Within r2SCAN+rVV10, the (20-1) surface plane of Ge3SbAs2 [C2/m, no. 12] is found to have an IP of 4.90 eV. The (10-14) surface of PmAlO3 [R-3c] was studied in DFT (r2SCAN) (remark: 4f levels left out), where its IP equals 6.67 eV. Within DFT (r2SCAN), the (100) surface plane of orthorhombic indium tungstate is found to have an IP of 8.26 eV. Within DFT (r2SCAN), the (100) surface plane of Si15O8N14 [Cmc21, no. 36] is found to have an IP of 6.87 eV. The (010) surface plane of Na2Y2B2TeO10 [P21/c, no. 14] was studied in DFT (r2SCAN), where its IP equals 5.74 eV. Within DFT (r2SCAN), the (10-1) surface plane of AlHfTaN4 [P21/c, no. 14] is found to have an IP of 4.48 eV. Within r2SCAN+rVV10, the (001) surface plane of AgAu2TaSe4 [P-42m, no. 111] is found to have an IP of 4.17 eV. The (100) surface plane of tantalum pentoxide [Fm-3m, no. 225] was studied in DFT (r2SCAN), where its IP equals 7.30 eV. The (010) surface plane of Cs2Sc4O7 [P21/c, no. 14] was studied in DFT (r2SCAN), where its IP equals 2.67 eV. The (010) surface plane of Be2SnSiN4 [Pc, no. 7] was studied in DFT (r2SCAN), where its IP equals 5.03 eV. Within r2SCAN+rVV10, the (001) surface plane of Lu2HgSe2S2 [C2/m, no. 12] is found to have an IP of 6.88 eV. Within DFT (r2SCAN), the (001) surface of HfNBr [Pmmn] is found to have an IP of 6.41 eV. The (101) surface of LiSrCaMg2AlN4 [P21/m] was studied in DFT (r2SCAN), where its IP equals 2.73 eV. The (100) surface of orthorhombic LaScO3 [Pnma] was studied in DFT (r2SCAN), where its IP equals 5.81 eV. Within r2SCAN+U, the (110) surface plane of Cu6SnO8 [Fm-3m, no. 225] is found to have an IP of 5.55 eV. The (110) surface plane of Ge2MoO6 [Pbcn, no. 60] was studied in r2SCAN+U, where its IP equals 6.47 eV.